r²SCAN predicts that orthorhombic AlHg2CsTe4 (I222, No. 23) (remark: doubtful) has a hole effective mass (harmonic mean over directions) of 1.232 mₑ.